First-principles data

Task: estimate the DD-RSH-CAM result for Mg3ZnSe4 (P-43m, no. 215).
Answer: computed band gap 3.94 eV

Task: estimate the r2SCAN result for CsNaTe (P4/nmm, no. 129).
Answer: computed band gap 2.59 eV